Q: What does HSE give for a neutral Ge vacancy in LaMnGe (space group P4/nmm) (24-atom cell) (remark: doubtful: the result may owe much to the strain of another method's geometry)?
A: The average DOS within approximately ±0.4 eV of the Fermi level is 0.439 states/eV per atom and the degree of spin polarisation around E_F is -51.87 %.

Q: What does r²SCAN+rVV10 give for neutral Al on the Ge site (Al_Ge) (site 2 of 2) in AlFe2Ge (space group Pm-3m) (32-atom supercell)?
A: The average DOS within approximately ±0.4 eV of the Fermi level is 0.617 states/eV per atom, the degree of spin polarisation around E_F is -38.77 %, the M_tot per cell is 3.978 μ_B and the largest local spin magnetic moment μ_spin is 1.032 μ_B.

Q: What does WC give for Zn3Pd (space group C2/m)?
A: The average DOS within approximately ±0.4 eV of the Fermi level is 0.281 states/eV per atom.

Q: What does optPBE-vdW give for Al at the Si position (Al_Si) in Mg3Si2 (space group P4/mbm) (1/16 substitution)?
A: The average DOS within approximately ±0.4 eV of the Fermi level is 0.279 states/eV per atom.

Q: What does HSE give for Ca2Pd4Ge3Si (space group C222)?
A: The average DOS within approximately ±0.4 eV of the Fermi level is 0.356 states/eV per atom.

Q: What does AM05 give for CuIr2Ti (space group P4/mmm)?
A: The average DOS within approximately ±0.4 eV of the Fermi level is 0.739 states/eV per atom.

Q: What does r²SCAN give for Sb at the S position (Sb_S) (next to 3 Nb) in a sheet of Nb2NiS4Se2 (1/12 substitution)?
A: The average DOS within approximately ±0.4 eV of the Fermi level is 0.264 states/eV per atom.

Task: estimate the r²SCAN result for AlSi2O6 (space group C222).
Answer: average DOS within approximately ±0.4 eV of the Fermi level 0.588 states/eV per atom

Task: estimate the HSE result for neutral Au on the Zr site (Au_Zr) in Heusler InAu2Zr (32-atom supercell).
Answer: average DOS within approximately ±0.4 eV of the Fermi level 0.292 states/eV per atom

Task: estimate the vdW-DF3-opt1 result for Y at the Hf position (Y_Hf) (next to 3 Se and 3 Te) in ZrHf2SeTe5 (space group P3m1) (12.5% Y doping).
Answer: average DOS within approximately ±0.4 eV of the Fermi level 0.247 states/eV per atom

Q: What does GGA-PBEsol give for Al4CuRu4Nb (space group Amm2)?
A: The average DOS within approximately ±0.4 eV of the Fermi level is 0.351 states/eV per atom.

Task: estimate the optPBE-vdW result for C substituting for P (site 3 of 5) in Nb8AsP7 (space group Amm2) (1 in 14).
Answer: average DOS within approximately ±0.4 eV of the Fermi level 0.387 states/eV per atom

Q: What does r²SCAN give for Sc at the Ti position (Sc_Ti) in L12 Pd3Ti (space group Pm-3m) (1/8 substitution) (remark: doubtful: the k-mesh, or the interpolation on it, may be too coarse)?
A: The average DOS within approximately ±0.4 eV of the Fermi level is 0.275 states/eV per atom.

Q: What does mBEEF give for Zn7PdCa2 (space group P-4m2) (remark: doubtful)?
A: The average DOS within approximately ±0.4 eV of the Fermi level is 0.378 states/eV per atom.

Q: What does GGA-PBEsol give for Cu at the Ru position (Cu_Ru) in RuV5Ge2 (space group P-4m2) (1/4 substitution)?
A: The average DOS within approximately ±0.4 eV of the Fermi level is 0.705 states/eV per atom.

Q: What does HSEsol give for a neutral La monovacancy (V_La) in Al2Ga2YLa (space group P-3m1) (24-atom supercell)?
A: The average DOS within approximately ±0.4 eV of the Fermi level is 0.460 states/eV per atom.

Q: What does r²SCAN give for Al2CuTi3 (space group P2/m)?
A: The average DOS within approximately ±0.4 eV of the Fermi level is 0.905 states/eV per atom.

Q: What does r²SCAN give for PtTi7C5 (space group Cm) (distant dopant pair)?
A: The average DOS within approximately ±0.4 eV of the Fermi level is 0.523 states/eV per atom and the pair association energy (negative favors association) is 1.058 eV.

Task: estimate the HSE result for Bi substituting for Al (next to 6 Al and 8 Ru) in Ru2Al3 (space group I4/mmm) (1 in 15).
Answer: average DOS within approximately ±0.4 eV of the Fermi level 0.178 states/eV per atom

Q: What does r²SCAN give for a neutral Ti vacancy in ZrTi2N3 (space group I4/mmm) (30-atom cell)?
A: The average DOS within approximately ±0.4 eV of the Fermi level is 0.273 states/eV per atom.

Task: estimate the HSE12s result for a neutral O interstitial defect (O_i) in Zn2ScLa (space group P4/mmm) (32-atom supercell).
Answer: average DOS within approximately ±0.4 eV of the Fermi level 0.694 states/eV per atom

Task: estimate the GGA-PBEsol result for Ge at the Si position (Ge_Si) (5-fold site) in IrYSi3 (space group I4mm) (1/15 substitution).
Answer: average DOS within approximately ±0.4 eV of the Fermi level 0.298 states/eV per atom

Task: estimate the vdW-DF2 result for P substituting for Se (next to 2 Hf and 1 V) in Hf2ZrV2Se10 (space group C2/m) (10% P).
Answer: average DOS within approximately ±0.4 eV of the Fermi level 0.438 states/eV per atom, degree of spin polarisation around E_F 51.87 %, M_tot per cell 1.349 μ_B and largest local spin magnetic moment μ_spin 1.352 μ_B

Q: What does r²SCAN+D3(BJ) give for La at the Nb position (La_Nb) in Nb3Se4 (space group P63/m) (1/12 substitution)?
A: The average DOS within approximately ±0.4 eV of the Fermi level is 0.359 states/eV per atom.